First-principles data

silicon-doped Ga₂O₃ in the α (R-3c) phase (Si on 3.12% of Ga sites, 1.3×10²¹ Si atoms per cm³), neutral dopants in a periodic supercell, undoped r2SCAN lattice parameters, without SOC / r2SCAN meta-GGA (remark: the same calculation in HSE06 missed its lab check) / E_F − E_V: 4.725 eV / electron Drude effective mass: 0.443 m₀ / unscreened plasma frequency: 2.01 eV
Br-doped wurtzite CdSe (P6₃mc) with 6.25% of the Se sites replaced by Br (1.1×10²¹ cm⁻³), periodically repeated neutral impurity, at the pure host's r2SCAN+rVV10 lattice constants, SOC not included / TASK on r2SCAN geometries (remark: the same calculation in HSE06 missed its lab check) / E_F − E_V: 3.294 eV / blue shift of the absorption edge: 1.263 eV / electron Drude effective mass: 0.481 m₀ / unscreened plasma frequency: 1.78 eV
P-4m2 phase of GaAlAs₂ with silicon substituted for 6.25% of its gallium atoms (6.8×10²⁰ dopants per cm³), ordered alloy, periodic dopants in charge state q = 0, undoped lattice parameters from r2SCAN, w/o SOC / LAK on r2SCAN geometries (remark: the same calculation in HSE06 missed its lab check; the sampled k-points may miss some valleys) / E_F − E_V: 2.137 eV / blue shift of the absorption edge: 0.189 eV / electron Drude effective mass: 0.355 m₀ / unscreened plasma frequency: 1.63 eV
P-4m2 phase of Si₃Ge with tellurium substituted for 0.521% of its silicon atoms (1.9×10²⁰ dopants per cm³), ordered-alloy crystal, periodically repeated neutral dopant, C2v site next to 2 Si and 2 Ge, fixed undoped r2SCAN cell, no spin–orbit coupling / LAK on r2SCAN geometries (remark: the same calculation in HSE06 missed its lab check; another form is close in energy, and other methods may prefer it; the sampled k-points may miss some valleys) / E_F − E_V: 1.100 eV / electron Drude effective mass: 0.498 m₀ / unscreened plasma frequency: 0.723 eV
InAlP2 (P-4m2) with Si on 3.12% of the Al sites (3.4×10²⁰ cm⁻³), ordered alloy, periodic array of neutral dopants, at the undoped r2SCAN lattice, no spin-orbit coupling / LAK on r2SCAN geometries (remark: the same calculation in HSE06 missed its lab check; the sampled k-points may miss some valleys) / E_F − E_V: 2.443 eV / electron Drude effective mass: 0.479 m₀ / unscreened plasma frequency: 0.989 eV
heavily Zr-doped GaN (P6₃mc) at a doping level of 6.1×10²⁰ cm⁻³ (1.39% of Ga replaced), neutral dopants in a periodic supercell, undoped r2SCAN lattice parameters, without SOC / r2SCAN meta-GGA (remark: the same calculation in HSE06 missed its lab check) / E_F − E_V: 3.314 eV / blue shift of the absorption edge: 1.108 eV / electron Drude effective mass: 0.377 m₀ / unscreened plasma frequency: 1.49 eV
1.4×10²¹ cm⁻³ Te-doped GaAlAs₂ (P-4m2 host, As-site dopant fraction 6.25%), ordered alloy, periodic dopants in charge state q = 0, undoped lattice parameters from r2SCAN, w/o SOC / r2SCAN meta-GGA (remark: the same calculation in HSE06 missed its lab check; the sampled k-points may miss some valleys) / E_F − E_V: 2.017 eV / blue shift of the absorption edge: 0.521 eV / electron Drude effective mass: 0.370 m₀ / unscreened plasma frequency: 2.26 eV